Compound	Symmetry	System	Functional	Result
ordered GeMgSe1.5Te0.5	#8	-	HSE06	mean distance from Se to its 5 nearest neighbours 2.766 Å
ordered Sc0.25In0.25Al0.5N	#25	substitutional cadmium impurity at the aluminum site (site 1 of 2), 1 in 8	M08-HX	calculated gap between filled and empty levels 0.000 eV